Calculated properties

| compound | system | theory | remark | breaking Rh-O bond distance at the TS [Å] | net adsorbate charge at the transition state from Bader analysis [e] | ΔZPE‡ (forward) [eV] |
|---|---|---|---|---|---|---|
| O elimination from adsorbed RhO(cod), giving Rh(cod)* and O*, on Rh(100) | cod: 1,5-cyclooctadiene | rev-vdW-DF2 | the saddle has no imaginary mode on a rigid slab | 2.94 | -0.51 | -0.03 |